Simulation summary

SevenNet-l3i5 (machine-learned potential) gives MnScGe (P4/nmm, no. 129) a lowest Γ-point phonon frequency excluding acoustic modes (imaginary reported as negative) of 86.44 cm⁻¹.

PBEsol gives Cu4CoTi (F-43m, no. 216) a formation enthalpy of 0.03 eV per atom.

PET-OMat-S (machine-learned potential) predicts that Fe2Si (P-3m1, no. 164) has a formation enthalpy of -0.38 eV per atom. As measured, Fe2Si (phase not stated) has a formation enthalpy of -77.9 kJ/mol.

r2SCAN gives MoTi4HfSi4 (P4/m, no. 83) (+2.4% uniaxial strain parallel to [110]) a cell volume per atom of 15.5 Å³ per atom.

optB86b-vdW predicts that AlY3O6 (R3, no. 146) (at 9 GPa) has a calculated smallest direct gap of 4.691 eV.

r2SCAN gives Y5N (R-3m, no. 166) (-2.25% uniaxial strain parallel to [1-100]) a density of electronic states g(E) within roughly 0.2 eV on either side of the Fermi level of 0.998 states/eV per atom, an energy difference ΔE with respect to the unstrained lattice of 3.890 meV/atom and an axial stress under uniaxial loading (tensile positive) of -2.032 GPa.

HISS gives GaCu8 (I4/mmm, no. 139) a density of electronic states g(E) within roughly 0.2 eV on either side of the Fermi level of 0.222 states/eV per atom.

PBEsol gives Ni2W2Si3Ge (P4mm) (+4.5% shear strain between [100] and [001]) a density of electronic states g(E) within roughly 0.2 eV on either side of the Fermi level of 0.737 states/eV per atom, an energy difference ΔE with respect to the unstrained lattice of 3.266 meV/atom and a shear stress τ of 1.814 GPa.

CHGNet 0.3.0 (machine-learned potential) predicts that Fe5Co2Pt (R3m) has a cell volume per atom of 12.1 Å³ per atom.

PET-MAD-S 1.6 (machine-learned potential) predicts that SnCa4Te5 (I4/mmm, no. 139) (at 1.5 GPa) has a cell volume per atom of 31.4 Å³ per atom.

PBEsol gives Cu5MnSb (P4/mmm, no. 123) a magnetic moment per atom of 0.57 μ_B/atom.

r2SCAN predicts that Cd4Se2STe (I-42m, no. 121) has a mass per unit volume of 5.398 g/cm^3, a mean nearest-neighbor separation of 2.620 Å, a lattice parameter a of 6.186 Å, a cell length c of 12.34 Å and a ⟨d⟩ from the Cd site to its 4 NNs of 2.679 Å.

r2SCAN+D3(BJ) predicts that AlGaInTe3 (Cm, no. 8) has a lattice parameter a of 17.95 Å, a b of 4.160 Å, a cell length c of 10.81 Å, a mass per unit volume of 5.053 g/cm^3, a mean nearest-neighbor separation of 2.619 Å and a β (conventional cell) of 104.6 degrees.

r2SCAN+D3(BJ)-ATM gives C8H10P2 (P21/c) (remark: doubtful) a CBM effective mass of 1.54 m_0.

optB88-vdW gives IrMgRbCl6 (P312, no. 149) (remark: doubtful) a direction-averaged hole mass mh (harmonic mean) of 3.304 m_0.

rMS-RPBEl predicts that CrHfN (P4/nmm, no. 129) (-1% uniaxial strain parallel to [001]) has a density of electronic states g(E) within roughly 0.2 eV on either side of the Fermi level of 0.526 states/eV per atom, an energy difference ΔE with respect to the unstrained lattice of 1.550 meV/atom and an axial stress under uniaxial loading (tensile positive) of -3.650 GPa.

BEEF-vdW gives GaCo3Ti2 (R-3m, no. 166) a cell volume per atom of 13.0 Å³ per atom.

PET-OMat-S (machine-learned potential) gives NbBaB4 (P6/mmm, no. 191) (in the unit cell of CaNbB4) a C44 of 171.4 GPa, a Poisson's ratio (Voigt–Reuss–Hill average) of 0.229, a longitudinal wave speed cL in a polycrystal of 8.106 km/s, an aggregate shear-wave velocity VS of 4.807 km/s and a θD^el of 722.6 K.

r2SCAN predicts that In6K (Pm-3m, no. 221) has a cell volume per atom of 46.7 Å³ per atom.

PBEsol predicts that MoMnPb2O6 (I4/m, no. 87) has a cell volume per atom of 12.3 Å³ per atom.

LAK gives La3BiSe2 (P-3m1) a calculated energy band gap of 0.00 eV.

PET-MAD-S 1.6+D3(BJ) (machine-learned potential) gives SnPt2S3Se3 (P3m1) a formation enthalpy of -0.47 eV per atom.

WC predicts that wurtzite MgTe has a CBM effective mass of 0.17 m_0.

HISS predicts that Y2OsNiGe4 (Amm2) has a cell volume per atom of 18.3 Å³ per atom.